Computed values

Crystal; Space group; System; Method; Remark; Result
AuCo4Ta; F-43m, No. 216; -; r2SCAN meta-GGA; doubtful; lowest optical phonon at the zone centre (negative if imaginary) -268.4 cm⁻¹
CaFeCoSiGe; P4mm; -; DFT (PBEsol); -; net magnetic moment 0.18 μB per atom
BaBi2HfO6; R3; -; r2SCAN meta-GGA; -; mean electron effective mass 0.88 electron masses
InGaPAs; P2221, No. 17; -; optB88-vdW; -; computed band gap 0.00 eV
TlY3; Pm-3m, No. 221; -; DFT (PBEsol); -; formation energy -0.25 eV per atom
Pb2CdSn2S5; R3m; -; r2SCAN+rVV10; -; computed band gap 0.40 eV
VTa2S6; P-31m, No. 162; -; r2SCAN+D3(BJ); doubtful; volume 19.4 Å³ per atom
Ge4Se3Te; -; sheet; HSE06 hybrid DFT; -; electron affinity 3.20 eV